Relaxed structures from a DFT study of Ga on Si's site at the Si core of the basal 90° Shockley partial in SiC (P63mc)

They can include metastable forms and reference structures, such as a clean host or a free molecule. Learned potentials proposed many of the starting structures, and made any amorphous part.

The defect in the dipole's cell (C448GaSi447, charge +1), relaxed in r2SCAN:
896
Lattice="19.5304 -20.1947 -1.4829 17.7455 20.1947 1.5496 0 0 12.3107" pbc="T T T"
C 7.009 -2.977 -0.084
Si 5.331 -2.253 -0.102
C 19.096 -17.97 -0.028
Si 20.899 -17.346 -0.031
C 20.981 -15.453 -0.008
C 15.683 -15.421 -0.007
Si 17.462 -14.798 -0.003
Si 22.775 -14.829 -0.003
C 17.498 -12.907 0.016
C 22.813 -12.924 0.022
Si 15.737 -12.272 0.017
Si 21.041 -12.288 0.021
Si 26.388 -12.32 0.045
C 10.43 -10.41 0.025
C 15.736 -10.394 0.035
C 21.051 -10.393 0.039
Si 13.964 -9.773 0.034
Si 19.272 -9.76 0.04
Si 24.618 -9.754 0.047
C 8.648 -7.948 0.005
Si 10.42 -7.352 0.037
C 31.805 -5.314 0.033
Si 6.933 -4.85 -0.033
Si 28.17 -4.594 0.033
C 33.715 -2.805 0.003
C 28.151 -2.618 0
Si 31.941 -2.159 -0.008
C 26.398 -10.402 0.05
C 13.942 -7.897 0.051
C 19.251 -7.863 0.058
C 24.613 -7.837 0.06
C 29.972 -7.831 0.051
Si 15.697 -7.256 0.059
Si 21.022 -7.233 0.062
Si 26.396 -7.189 0.062
C 10.412 -5.504 0.061
C 15.646 -5.373 0.083
C 20.971 -5.34 0.082
C 26.378 -5.266 0.072
Si 12.139 -4.816 0.083
Si 17.394 -4.726 0.086
Si 22.74 -4.697 0.087
C 12.084 -2.931 0.13
C 17.281 -2.834 0.108
C 22.631 -2.799 0.115
Si 15.484 -2.218 0.12
Si 20.799 -2.188 0.11
Si 26.199 -2.104 0.091
C 15.26 -0.333 0.147
C 20.591 -0.303 0.13
C 25.762 -0.289 0.127
Si 18.777 0.323 0.123
Si 24.017 0.36 0.129
Si 10.32 -2.406 0.155
Si 13.431 0.279 0.195
C 9.898 -0.573 0.451
C 8.308 -0.558 1.101
C 4.433 -2.874 1.448
Si 7.889 -2.39 1.441
C 2.926 -0.318 1.415
C 29.37 -0.184 1.388
Si 4.757 0.292 1.367
C 4.936 2.182 1.431
Si 6.778 2.766 1.438
Si 18.244 -17.331 1.514
C 23.655 -15.473 1.532
C 18.325 -15.441 1.532
Si 14.835 -14.77 1.537
Si 20.11 -14.812 1.535
Si 7.766 -7.346 1.537
C 7.779 -5.492 1.521
C 30.964 -2.742 1.54
Si 2.71 -2.214 1.453
Si 34.659 -2.186 1.533
Si 29.148 -2.093 1.526
C 34.862 -0.291 1.503
Si 36.677 0.334 1.508
Si 31.383 0.424 1.47
C 31.564 2.29 1.518
Si 33.358 2.891 1.524
Si 28.173 3.036 1.517
C 6.819 4.674 1.494
C 28.193 4.877 1.549
Si 29.953 5.465 1.543
Si 10.429 10.431 1.543
C 15.798 12.31 1.532
C 21.099 12.285 1.534
Si 17.583 12.932 1.529
Si 22.871 12.89 1.535
Si 12.239 12.971 1.531
C 17.64 14.826 1.508
C 22.907 14.766 1.511
Si 14.091 15.485 1.508
Si 19.432 15.452 1.502
C 19.548 17.35 1.472
Si 17.805 17.995 1.476
C 14.856 -12.892 1.554
C 20.15 -12.914 1.556
C 25.487 -12.949 1.576
Si 13.093 -12.262 1.556
Si 18.383 -12.281 1.558
Si 23.712 -12.299 1.567
C 13.089 -10.4 1.57
C 18.388 -10.393 1.575
C 23.724 -10.394 1.582
Si 11.314 -9.8 1.567
Si 16.614 -9.762 1.577
Si 21.942 -9.757 1.582
Si 27.29 -9.756 1.592
C 11.302 -7.94 1.577
C 16.589 -7.873 1.595
C 21.928 -7.853 1.598
C 27.294 -7.827 1.598
Si 13.054 -7.293 1.592
Si 18.353 -7.242 1.6
Si 23.707 -7.215 1.602
Si 29.077 -7.184 1.588
C 13.02 -5.421 1.618
C 18.297 -5.354 1.621
C 23.669 -5.314 1.62
C 29.087 -5.248 1.576
Si 9.542 -4.915 1.601
Si 14.753 -4.75 1.626
Si 20.056 -4.715 1.624
Si 25.448 -4.654 1.625
Si 30.911 -4.663 1.567
C 19.94 -2.821 1.645
Si 18.129 -2.202 1.648
C 10.512 2.085 1.647
C 15.944 2.202 1.645
C 21.264 2.229 1.636
C 26.456 2.467 1.604
Si 12.306 2.768 1.645
Si 17.706 2.837 1.634
Si 23 2.878 1.627
C 12.239 4.671 1.602
C 17.619 4.726 1.606
C 22.93 4.761 1.603
Si 8.627 5.284 1.56
Si 14.022 5.33 1.6
Si 19.382 5.366 1.601
Si 24.668 5.438 1.591
C 8.636 7.216 1.554
C 13.993 7.238 1.576
C 19.342 7.258 1.579
C 24.646 7.306 1.576
C 29.958 7.328 1.563
Si 12.205 7.861 1.568
Si 17.56 7.88 1.575
Si 22.87 7.898 1.576
Si 28.182 7.93 1.565
C 12.207 9.775 1.55
C 17.551 9.771 1.556
C 22.857 9.769 1.561
Si 15.776 10.406 1.551
Si 21.088 10.399 1.554
Si 26.397 10.386 1.565
C 9.557 -3.085 1.666
C 14.653 -2.858 1.657
C 25.37 -2.746 1.664
Si 12.869 -2.259 1.679
Si 23.504 -2.163 1.658
C 17.929 -0.316 1.662
C 23.265 -0.276 1.706
Si 16.111 0.309 1.677
Si 21.439 0.341 1.673
Ga 26.491 0.544 1.697
C 12.58 -0.376 1.76
Si 10.706 0.186 1.89
Si 7.491 0.207 2.748
C 5.617 -0.36 2.877
C 19.098 -17.97 3.049
Si 20.9 -17.346 3.046
Si 6.933 -4.85 3.045
C 7.009 -2.977 2.993
Si 5.331 -2.253 2.975
C 32.204 -0.258 3.001
Si 2.069 0.321 2.963
Si 34.029 0.354 3.034
Si 29.013 0.59 2.989
C 7.685 2.104 2.967
C 2.237 2.212 2.985
Si 4.054 2.825 2.978
Si 5.93 5.329 3.034
C 14.97 14.843 3.049
C 20.286 14.809 3.046
Si 22.068 15.423 3.041
Si 16.774 15.465 3.043
C 16.884 17.365 3.019
C 20.981 -15.452 3.069
C 15.689 -15.421 3.072
Si 17.465 -14.797 3.075
Si 22.776 -14.829 3.075
C 17.499 -12.906 3.093
C 22.813 -12.924 3.1
Si 15.738 -12.271 3.096
Si 21.042 -12.288 3.099
Si 26.388 -12.32 3.123
C 10.429 -10.41 3.103
C 15.736 -10.394 3.112
C 21.051 -10.393 3.117
C 26.398 -10.402 3.128
Si 13.964 -9.773 3.113
Si 19.273 -9.76 3.118
Si 24.618 -9.755 3.125
C 8.648 -7.947 3.083
C 13.942 -7.896 3.129
C 19.251 -7.863 3.136
C 24.614 -7.837 3.139
C 29.972 -7.831 3.129
Si 10.42 -7.352 3.115
Si 15.697 -7.256 3.137
Si 21.023 -7.233 3.14
Si 26.397 -7.191 3.141
C 10.412 -5.504 3.139
C 31.806 -5.315 3.106
Si 28.183 -4.611 3.122
C 33.721 -2.807 3.077
C 28.182 -2.652 3.103
Si 31.952 -2.157 3.067
C 34.196 2.242 3.059
C 28.988 2.393 3.074
Si 9.546 2.691 3.138
Si 30.777 2.964 3.072
C 9.528 4.624 3.117
C 14.938 4.709 3.145
C 20.282 4.737 3.143
C 25.555 4.841 3.135
C 30.806 4.822 3.085
Si 11.321 5.294 3.131
Si 16.712 5.353 3.14
Si 22.035 5.383 3.138
Si 27.306 5.478 3.095
C 11.311 7.218 3.109
C 16.673 7.252 3.117
C 21.999 7.268 3.118
C 27.299 7.334 3.103
Si 9.531 7.86 3.094
Si 14.885 7.871 3.112
Si 20.221 7.885 3.115
Si 25.521 7.92 3.112
C 9.537 9.784 3.082
C 14.882 9.772 3.093
C 20.208 9.768 3.096
C 25.512 9.778 3.105
Si 13.105 10.413 3.087
Si 18.438 10.404 3.091
Si 23.737 10.39 3.097
C 13.125 12.328 3.071
C 18.456 12.3 3.071
C 23.739 12.262 3.079
Si 14.918 12.943 3.067
Si 20.233 12.919 3.068
C 15.646 -5.373 3.16
C 20.971 -5.34 3.159
C 26.384 -5.27 3.154
Si 12.139 -4.816 3.161
Si 17.393 -4.727 3.164
Si 22.74 -4.698 3.164
C 12.084 -2.932 3.208
C 17.28 -2.835 3.185
C 22.63 -2.802 3.188
Si 10.32 -2.406 3.233
Si 15.483 -2.218 3.197
Si 20.8 -2.191 3.185
Si 26.28 -2.118 3.211
C 15.26 -0.333 3.224
C 20.596 -0.306 3.201
Si 18.78 0.323 3.197
Si 24.114 0.392 3.244
C 13.249 2.171 3.196
C 18.616 2.215 3.175
C 23.899 2.266 3.174
Si 15.023 2.818 3.179
Si 20.366 2.852 3.169
Si 25.599 2.984 3.164
Si 13.43 0.279 3.272
C 26.081 -0.254 3.409
C 9.897 -0.573 3.529
C 8.308 -0.558 4.179
Si 4.756 0.292 4.445
C 4.433 -2.874 4.526
Si 7.889 -2.39 4.519
Si 2.709 -2.214 4.53
C 2.925 -0.318 4.493
C 29.645 -0.213 4.474
C 4.936 2.183 4.509
Si 6.778 2.766 4.516
C 19.548 17.35 4.549
C 17.998 19.891 4.527
Si 18.247 -17.33 4.592
C 23.655 -15.473 4.61
C 18.327 -15.44 4.61
Si 14.838 -14.767 4.615
Si 20.111 -14.812 4.613
C 14.858 -12.889 4.632
C 20.15 -12.914 4.634
Si 13.094 -12.263 4.634
Si 18.384 -12.281 4.636
Si 23.712 -12.299 4.645
C 13.089 -10.4 4.647
Si 11.314 -9.8 4.645
Si 7.766 -7.346 4.615
C 7.778 -5.491 4.598
Si 30.925 -4.673 4.648
C 31 -2.766 4.623
Si 34.663 -2.187 4.611
Si 29.212 -2.09 4.606
C 34.867 -0.291 4.577
Si 36.679 0.334 4.584
Si 31.447 0.396 4.559
C 31.587 2.281 4.597
Si 33.368 2.891 4.605
Si 28.163 3.041 4.647
C 6.819 4.674 4.571
C 28.182 4.878 4.629
Si 8.627 5.284 4.638
Si 29.95 5.464 4.631
C 8.636 7.216 4.632
C 29.956 7.327 4.642
Si 12.205 7.861 4.646
Si 28.181 7.931 4.644
C 12.207 9.775 4.628
C 17.551 9.771 4.633
C 22.857 9.769 4.638
Si 10.43 10.431 4.621
Si 15.776 10.406 4.628
Si 21.088 10.399 4.632
Si 26.397 10.387 4.643
C 15.798 12.31 4.609
C 21.099 12.285 4.611
Si 17.583 12.931 4.606
Si 22.87 12.89 4.612
Si 12.239 12.97 4.606
C 17.64 14.825 4.585
C 22.907 14.766 4.589
Si 14.094 15.484 4.584
Si 19.432 15.452 4.58
Si 17.805 17.995 4.552
C 25.487 -12.949 4.654
C 18.388 -10.393 4.653
C 23.724 -10.393 4.66
Si 16.614 -9.762 4.655
Si 21.942 -9.758 4.66
Si 27.291 -9.756 4.671
C 11.302 -7.94 4.654
C 16.589 -7.873 4.673
C 21.928 -7.854 4.676
C 27.296 -7.827 4.677
Si 13.054 -7.293 4.67
Si 18.352 -7.242 4.678
Si 23.706 -7.217 4.68
Si 29.08 -7.186 4.67
C 13.02 -5.421 4.696
C 18.297 -5.355 4.698
C 23.667 -5.317 4.697
C 29.095 -5.251 4.662
Si 9.541 -4.914 4.679
Si 14.753 -4.75 4.704
Si 20.055 -4.716 4.701
Si 25.446 -4.661 4.703
C 9.556 -3.085 4.744
C 14.653 -2.858 4.734
C 19.939 -2.822 4.72
C 25.365 -2.761 4.733
Si 18.129 -2.202 4.724
Si 23.506 -2.17 4.727
C 17.929 -0.317 4.735
Si 21.447 0.34 4.732
C 10.512 2.085 4.725
C 15.944 2.202 4.722
C 21.266 2.229 4.709
C 26.443 2.39 4.72
Si 12.306 2.768 4.722
Si 17.706 2.837 4.709
Si 23.001 2.879 4.711
C 12.239 4.671 4.679
C 17.619 4.726 4.682
C 22.929 4.761 4.679
Si 14.022 5.33 4.677
Si 19.382 5.366 4.677
Si 24.667 5.44 4.67
C 13.993 7.238 4.654
C 19.341 7.258 4.656
C 24.645 7.307 4.654
Si 17.559 7.88 4.653
Si 22.87 7.898 4.653
Si 12.868 -2.259 4.756
C 12.579 -0.376 4.838
C 23.284 -0.283 4.759
Si 16.111 0.309 4.753
Si 10.706 0.186 4.968
Si 26.673 0.554 5.005
Si 7.491 0.207 5.826
C 5.616 -0.36 5.955
Si 2.069 0.321 6.041
Si 28.844 0.565 5.968
C 7.684 2.104 6.045
C 19.1 -17.97 6.129
Si 20.901 -17.346 6.125
C 20.982 -15.452 6.148
C 15.69 -15.422 6.149
Si 6.933 -4.85 6.122
C 7.009 -2.977 6.071
Si 5.33 -2.253 6.053
C 32.246 -0.267 6.092
Si 34.044 0.351 6.121
C 2.237 2.212 6.063
C 34.205 2.24 6.139
C 29.025 2.41 6.146
Si 4.054 2.825 6.056
Si 30.777 2.96 6.148
Si 5.93 5.329 6.112
C 13.125 12.328 6.148
C 18.456 12.3 6.148
Si 14.918 12.942 6.144
Si 20.233 12.92 6.146
C 14.971 14.842 6.125
C 20.286 14.809 6.123
Si 22.068 15.424 6.119
Si 16.775 15.464 6.121
C 16.887 17.364 6.096
Si 17.465 -14.798 6.152
Si 22.776 -14.829 6.153
C 17.499 -12.906 6.171
C 22.813 -12.924 6.178
Si 15.738 -12.271 6.173
Si 21.042 -12.288 6.177
Si 26.388 -12.32 6.2
C 10.429 -10.41 6.18
C 15.736 -10.393 6.19
C 21.051 -10.393 6.195
C 26.398 -10.402 6.206
Si 13.964 -9.773 6.19
Si 19.273 -9.76 6.196
Si 24.619 -9.754 6.203
C 8.648 -7.947 6.16
C 13.942 -7.897 6.207
C 19.25 -7.864 6.214
C 24.615 -7.837 6.216
C 29.973 -7.833 6.209
Si 10.42 -7.352 6.193
Si 15.697 -7.256 6.215
Si 21.022 -7.233 6.218
Si 26.399 -7.189 6.219
C 10.412 -5.504 6.216
C 15.646 -5.373 6.238
C 20.97 -5.34 6.236
C 26.385 -5.266 6.231
C 31.812 -5.321 6.188
Si 12.139 -4.816 6.239
Si 17.393 -4.727 6.241
Si 22.739 -4.698 6.24
Si 28.179 -4.591 6.196
C 33.734 -2.814 6.157
C 28.172 -2.606 6.168
Si 31.97 -2.159 6.151
C 18.614 2.215 6.25
Si 9.546 2.691 6.216
Si 20.364 2.851 6.244
Si 25.57 2.979 6.249
C 9.528 4.624 6.195
C 14.938 4.709 6.222
C 20.28 4.737 6.219
C 25.548 4.838 6.21
C 30.817 4.826 6.161
Si 11.322 5.294 6.209
Si 16.712 5.353 6.217
Si 22.033 5.384 6.214
Si 27.299 5.478 6.177
C 11.311 7.218 6.187
C 16.673 7.252 6.195
C 21.998 7.269 6.194
C 27.296 7.334 6.181
Si 9.531 7.86 6.171
Si 14.886 7.871 6.19
Si 20.22 7.885 6.192
Si 25.519 7.921 6.189
C 9.537 9.784 6.16
C 14.882 9.772 6.17
C 20.208 9.768 6.174
C 25.511 9.779 6.183
Si 13.105 10.413 6.164
Si 18.438 10.404 6.169
Si 23.737 10.39 6.175
C 23.738 12.262 6.156
C 12.084 -2.931 6.286
C 17.28 -2.834 6.261
C 22.629 -2.801 6.26
Si 10.32 -2.406 6.311
Si 15.483 -2.218 6.274
Si 20.799 -2.19 6.258
Si 26.225 -2.086 6.279
C 15.259 -0.333 6.3
C 20.598 -0.304 6.267
Si 13.43 0.279 6.349
Si 18.78 0.323 6.268
Si 24.062 0.369 6.335
C 13.249 2.171 6.273
C 23.874 2.259 6.257
Si 15.023 2.818 6.256
C 25.848 -0.229 6.448
C 9.897 -0.573 6.607
C 8.308 -0.558 7.256
C 29.633 -0.198 7.506
Si 4.756 0.292 7.523
C 4.433 -2.874 7.604
Si 7.889 -2.39 7.597
Si 2.709 -2.213 7.609
C 2.923 -0.318 7.572
Si 31.417 0.388 7.615
C 4.935 2.183 7.587
Si 6.777 2.766 7.594
C 6.819 4.674 7.649
C 19.549 17.35 7.627
Si 17.806 17.995 7.63
C 17.998 19.892 7.606
Si 18.245 -17.331 7.67
C 23.655 -15.473 7.688
C 18.327 -15.441 7.688
Si 14.834 -14.771 7.69
Si 20.111 -14.812 7.69
C 14.857 -12.891 7.708
C 20.15 -12.914 7.711
C 25.487 -12.949 7.732
Si 13.093 -12.264 7.71
Si 18.384 -12.281 7.713
Si 23.712 -12.299 7.722
C 13.089 -10.401 7.725
C 18.388 -10.394 7.731
C 23.724 -10.394 7.737
Si 11.314 -9.8 7.722
Si 16.614 -9.762 7.732
Si 21.941 -9.758 7.737
Si 27.291 -9.756 7.748
C 11.302 -7.941 7.732
Si 7.766 -7.346 7.693
Si 13.054 -7.293 7.747
Si 29.079 -7.181 7.745
C 7.778 -5.492 7.676
C 29.092 -5.242 7.735
Si 30.923 -4.667 7.724
C 30.997 -2.763 7.697
Si 34.668 -2.188 7.691
Si 29.209 -2.059 7.673
C 34.876 -0.292 7.663
Si 36.681 0.334 7.666
C 31.592 2.276 7.672
Si 33.365 2.887 7.681
Si 28.167 3.032 7.697
C 28.18 4.877 7.704
Si 8.627 5.284 7.716
Si 24.662 5.44 7.746
Si 29.95 5.461 7.704
C 8.636 7.216 7.71
C 13.994 7.238 7.732
C 19.341 7.258 7.734
C 24.643 7.307 7.73
C 29.955 7.326 7.719
Si 12.205 7.86 7.724
Si 17.559 7.879 7.73
Si 22.868 7.899 7.731
Si 28.18 7.93 7.721
C 12.207 9.775 7.706
C 17.551 9.771 7.711
C 22.856 9.77 7.716
Si 10.43 10.43 7.699
Si 15.776 10.406 7.706
Si 21.088 10.399 7.71
Si 26.397 10.387 7.72
C 15.798 12.31 7.686
C 21.098 12.285 7.689
Si 17.583 12.931 7.683
Si 22.87 12.89 7.69
Si 12.242 12.968 7.686
C 17.641 14.825 7.663
C 22.906 14.766 7.667
Si 14.099 15.48 7.664
Si 19.432 15.452 7.657
C 16.588 -7.873 7.751
C 21.927 -7.854 7.754
C 27.296 -7.827 7.754
Si 18.352 -7.242 7.755
Si 23.705 -7.217 7.758
C 13.02 -5.421 7.773
C 18.296 -5.354 7.775
C 23.665 -5.316 7.774
Si 9.541 -4.914 7.757
Si 14.753 -4.75 7.781
Si 20.054 -4.715 7.778
Si 25.443 -4.657 7.778
C 9.557 -3.085 7.821
C 14.654 -2.857 7.812
C 19.938 -2.821 7.795
C 25.351 -2.757 7.807
Si 12.869 -2.258 7.834
Si 18.128 -2.201 7.8
Si 23.486 -2.164 7.807
C 17.927 -0.316 7.809
C 23.216 -0.283 7.846
Si 16.111 0.309 7.828
Si 21.419 0.338 7.818
C 10.512 2.085 7.803
C 15.943 2.202 7.799
C 21.252 2.229 7.789
C 26.435 2.392 7.784
Si 12.307 2.768 7.8
Si 17.705 2.837 7.786
Si 22.986 2.88 7.787
C 12.239 4.671 7.757
C 17.618 4.726 7.76
C 22.923 4.763 7.757
Si 14.023 5.33 7.755
Si 19.381 5.366 7.755
C 12.58 -0.376 7.916
Si 10.707 0.186 8.046
Si 26.62 0.544 8.016
Si 7.491 0.207 8.903
C 5.616 -0.36 9.033
Si 28.823 0.55 8.991
C 7.009 -2.977 9.149
Si 5.33 -2.253 9.131
Si 2.067 0.321 9.121
C 7.685 2.104 9.123
C 2.236 2.212 9.142
Si 4.054 2.825 9.134
C 19.095 -17.97 9.208
Si 20.898 -17.346 9.203
C 20.981 -15.453 9.226
C 15.688 -15.423 9.225
Si 17.463 -14.799 9.229
Si 22.775 -14.829 9.231
C 17.499 -12.907 9.248
Si 15.738 -12.271 9.25
C 8.648 -7.947 9.238
Si 6.933 -4.85 9.2
C 33.729 -2.813 9.234
C 28.164 -2.607 9.239
Si 31.963 -2.155 9.224
C 32.231 -0.265 9.165
Si 34.03 0.351 9.196
C 34.204 2.24 9.216
C 29.01 2.397 9.21
Si 30.768 2.95 9.213
C 30.813 4.82 9.235
Si 5.93 5.329 9.19
Si 27.298 5.477 9.249
Si 9.531 7.86 9.249
C 9.537 9.783 9.238
C 14.883 9.771 9.248
Si 13.105 10.412 9.242
Si 18.437 10.404 9.247
C 13.126 12.326 9.227
C 18.456 12.301 9.226
C 23.738 12.262 9.234
Si 14.919 12.942 9.223
Si 20.232 12.92 9.224
C 14.973 14.84 9.205
C 20.286 14.809 9.201
Si 22.068 15.424 9.197
Si 16.777 15.464 9.199
C 16.891 17.363 9.176
C 22.813 -12.924 9.256
Si 21.041 -12.288 9.254
Si 26.388 -12.32 9.278
C 10.429 -10.41 9.258
C 15.736 -10.394 9.267
C 21.051 -10.393 9.272
C 26.398 -10.402 9.283
Si 13.964 -9.773 9.267
Si 19.272 -9.76 9.274
Si 24.618 -9.754 9.28
C 13.942 -7.896 9.284
C 19.249 -7.864 9.291
C 24.614 -7.837 9.293
C 29.972 -7.831 9.285
Si 10.42 -7.352 9.27
Si 15.697 -7.255 9.293
Si 21.021 -7.234 9.295
Si 26.398 -7.19 9.294
C 10.412 -5.504 9.294
C 15.646 -5.372 9.316
C 20.967 -5.342 9.313
C 26.383 -5.27 9.304
C 31.809 -5.32 9.265
Si 12.139 -4.815 9.316
Si 17.394 -4.726 9.319
Si 22.735 -4.7 9.317
Si 28.175 -4.587 9.27
C 17.282 -2.833 9.34
C 22.617 -2.806 9.339
Si 20.791 -2.188 9.338
Si 26.216 -2.086 9.347
C 20.57 -0.305 9.349
Si 18.769 0.323 9.348
C 18.608 2.215 9.329
C 23.866 2.26 9.329
Si 9.546 2.691 9.293
Si 15.023 2.817 9.334
Si 20.357 2.853 9.323
Si 25.563 2.98 9.314
C 9.529 4.624 9.273
C 14.939 4.709 9.3
C 20.278 4.738 9.298
C 25.545 4.839 9.283
Si 11.322 5.294 9.287
Si 16.712 5.353 9.295
Si 22.03 5.385 9.293
C 11.311 7.218 9.264
C 16.673 7.251 9.273
C 21.997 7.27 9.273
C 27.295 7.334 9.258
Si 14.886 7.871 9.268
Si 20.22 7.885 9.27
Si 25.519 7.922 9.265
C 20.207 9.769 9.252
C 25.511 9.779 9.26
Si 23.737 10.391 9.252
C 12.084 -2.931 9.363
Si 10.32 -2.406 9.388
Si 15.485 -2.217 9.352
C 15.262 -0.332 9.379
Si 13.431 0.279 9.427
Si 24.032 0.368 9.395
C 13.249 2.171 9.351
C 25.824 -0.228 9.481
C 9.897 -0.573 9.685
C 8.309 -0.558 10.334
C 2.926 -0.318 10.65
C 29.608 -0.201 10.572
Si 4.757 0.292 10.6
Si 18.24 -17.332 10.748
C 4.433 -2.874 10.682
Si 7.889 -2.39 10.674
Si 2.709 -2.214 10.687
Si 29.197 -2.064 10.744
C 34.853 -0.291 10.747
Si 36.672 0.334 10.748
Si 31.392 0.39 10.678
C 4.936 2.182 10.664
C 31.583 2.275 10.745
Si 6.778 2.766 10.671
C 6.819 4.674 10.727
C 17.64 14.825 10.742
C 22.906 14.766 10.745
Si 14.096 15.482 10.741
Si 19.432 15.452 10.736
C 19.548 17.35 10.706
Si 17.805 17.995 10.71
C 17.995 19.892 10.69
C 23.655 -15.473 10.765
C 18.323 -15.442 10.766
Si 14.834 -14.77 10.765
Si 20.109 -14.813 10.768
C 14.857 -12.891 10.786
C 20.149 -12.915 10.789
C 25.487 -12.949 10.809
Si 13.094 -12.263 10.786
Si 18.383 -12.281 10.791
Si 23.712 -12.299 10.8
C 13.089 -10.4 10.802
C 18.388 -10.394 10.809
C 23.724 -10.394 10.815
Si 11.314 -9.8 10.799
Si 16.614 -9.762 10.81
Si 21.941 -9.759 10.815
Si 27.29 -9.755 10.826
C 11.303 -7.941 10.81
C 16.589 -7.873 10.829
C 21.926 -7.855 10.831
C 27.294 -7.826 10.831
Si 7.766 -7.346 10.77
Si 13.054 -7.293 10.825
Si 18.352 -7.242 10.833
Si 23.703 -7.218 10.835
Si 29.077 -7.181 10.821
C 7.779 -5.492 10.754
C 29.089 -5.244 10.81
Si 9.542 -4.915 10.834
Si 25.439 -4.666 10.847
Si 30.918 -4.667 10.799
C 30.988 -2.763 10.771
Si 34.658 -2.187 10.769
C 26.425 2.397 10.848
Si 33.358 2.886 10.753
Si 28.159 3.033 10.757
C 12.239 4.671 10.835
C 17.618 4.726 10.839
C 22.923 4.764 10.834
C 28.179 4.876 10.778
Si 8.627 5.284 10.793
Si 14.023 5.33 10.833
Si 19.382 5.366 10.834
Si 24.661 5.444 10.819
Si 29.948 5.46 10.776
C 8.636 7.216 10.787
C 13.993 7.238 10.81
C 19.341 7.258 10.812
C 24.643 7.31 10.806
C 29.955 7.326 10.796
Si 12.205 7.861 10.801
Si 17.56 7.879 10.809
Si 22.868 7.9 10.808
Si 28.18 7.929 10.798
C 12.207 9.775 10.784
C 17.551 9.771 10.789
C 22.856 9.77 10.794
Si 10.43 10.431 10.776
Si 15.776 10.406 10.784
Si 21.088 10.399 10.787
Si 26.397 10.386 10.798
C 15.798 12.31 10.766
C 21.098 12.286 10.767
Si 17.583 12.931 10.762
Si 22.87 12.89 10.768
Si 12.24 12.969 10.763
C 13.02 -5.421 10.851
C 18.297 -5.354 10.854
C 23.661 -5.32 10.851
Si 14.753 -4.749 10.859
Si 20.055 -4.714 10.858
C 9.557 -3.085 10.899
C 14.654 -2.857 10.89
C 19.94 -2.82 10.879
C 25.34 -2.776 10.868
Si 12.869 -2.258 10.911
Si 18.129 -2.201 10.881
Si 23.48 -2.166 10.878
C 17.928 -0.315 10.895
C 23.189 -0.286 10.908
Si 16.111 0.31 10.91
Si 21.405 0.338 10.889
C 10.512 2.085 10.88
C 15.943 2.202 10.878
C 21.251 2.23 10.866
Si 12.307 2.768 10.878
Si 17.705 2.837 10.866
Si 22.986 2.88 10.862
C 12.581 -0.376 10.993
Si 26.584 0.545 11.036
Si 10.707 0.186 11.123
Si 7.492 0.207 11.981
Si 28.766 0.569 12.021
C 5.617 -0.36 12.11
Si 2.069 0.321 12.197
C 7.685 2.104 12.201
C 2.236 2.212 12.219
Si 4.054 2.825 12.212
C 32.168 -0.261 12.257
Si 34.011 0.355 12.282
C 34.191 2.241 12.296
C 29.007 2.397 12.276
Si 30.761 2.955 12.278
C 30.812 4.821 12.311
Si 5.93 5.329 12.267
Si 27.303 5.476 12.327
C 11.311 7.218 12.342
C 27.298 7.332 12.337
Si 9.531 7.86 12.327
Si 14.886 7.871 12.346
Si 20.221 7.885 12.348
Si 25.52 7.919 12.344
C 9.537 9.784 12.315
C 14.882 9.772 12.326
C 20.208 9.768 12.33
C 25.512 9.777 12.338
Si 13.105 10.414 12.32
Si 18.438 10.404 12.324
Si 23.737 10.39 12.33
C 13.125 12.328 12.305
C 18.456 12.3 12.304
C 23.739 12.262 12.312
Si 14.918 12.943 12.301
Si 20.233 12.92 12.302
C 14.97 14.842 12.284
C 20.286 14.809 12.279
Si 22.068 15.424 12.275
Si 16.774 15.465 12.277
C 16.884 17.365 12.255
C 13.249 2.171 12.429
C 18.612 2.215 12.41
C 23.875 2.259 12.402
Si 9.546 2.691 12.371
Si 15.023 2.818 12.412
Si 20.363 2.852 12.403
Si 25.571 2.995 12.38
C 9.529 4.624 12.35
C 14.939 4.709 12.378
C 20.281 4.737 12.378
C 25.545 4.85 12.356
Si 11.322 5.294 12.364
Si 16.712 5.353 12.373
Si 22.034 5.384 12.371
C 16.673 7.252 12.351
C 21.999 7.269 12.351
C 17.997 19.891 13.763
